DFT results

Formula  Symmetry  Case  Functional  Remark  Result  experiment
RbCdBiBr5Cl  P1  -  DD-r2SCANH  -  calculated bandgap energy 5.6 eV  -
Rb2CuF5  P4/mmm  Cl on the F site (Cl_F) (5-fold site), 1-in-20 replacement  HSE06 hybrid DFT  -  substitution energy 2.3 eV  -
K3Ni2F7  I4/mmm  Se substituting for F (site 3 of 3), 1 in 14  PBEsol+DMFT  not the ground state  highest long-lived on-site d-electron moment in the paramagnetic (PM) phase 1.936 μB; max. instantaneous d moment 1.952 μB  -
In3Al4AsSb6  R3m  neutral Sb interstitial, 42-atom cell  DFT-LDA  -  calculated E_LUMO − E_HOMO 0.000 eV  -
HfZrS2Se2  P2_1/m  2D sheet, 4 monolayers  MS1  -  ionization energy 6.1 eV  -
omega-titanium (10-11) surface  -  15.9-Å-thick slab  r2SCAN meta-GGA  -  calculated bandgap energy 0.0 eV  bulk Ti (P63/mmc): band gap 0 eV (a metal, no gap)
Sc4PtNi2Au  R-3m  (10-10) surface, 6.6 Å film  HSE03  -  electron work function 3.4 eV  -
Pb4S3Te  Cm  neutral S vacancy (V_S) (6-fold site), 32-atom supercell, referenced to the pure elements  DFT-LDA  doubtful: it includes the strain energy of another functional's geometry  E_f 2.4 eV  -